{"formula": "tetragonal ZrAg5", "sg": "#123", "xc": "HSE06", "remark": "doubtful: it includes the strain energy of another functional's geometry", "formation enthalpy [eV/atom]": 0.0}
{"formula": "tetragonal KRb3Sr4BiAs3", "sg": "#107", "xc": "PBEsol", "formation enthalpy [eV/atom]": -0.7}